First-principles data

| formula | functional | remark | substitutional Cu energy relative to the most stable Cu site there [eV] | excess energy of the Cu_Al–V_Al defect complex over the most favorable Cu state there [eV] | ΔE_int for Cu (interstitial or interstitialcy, relative to the most stable Cu state there) [eV] |
|---|---|---|---|---|---|
| Cu diffusion along the Al Σ5(001) twist GB (fcc) | RPBE | the same calculation in r2SCAN missed its lab check | 0.00 | 0.36 | 0.33 |